Simulation summary

HSE06+D3(BJ) predicts that ordered Hf0.8Ti0.2S1.2Se0.8 in P3m1, #156 (-0.5% strain applied along the [1-100] axis) has a computed min. direct gap of 0.937 eV, a strain-induced change in total energy of 0.237 meV atom⁻¹ and a uniaxial normal stress (compression negative) of -0.701 GPa.
r²SCAN predicts that Lu3LiAl2 in P4/mmm, #123 has an atomic volume of 22.1 Å^3/atom.
PET-OMat-S (machine-learned potential) gives CuHg2GaTe2S2 in P1, #1 a formation energy from the elements of -0.27 eV/atom.
MS-PBEl gives Ba2N2Te in C2/m, #12 an atomic volume of 28.7 Å^3/atom.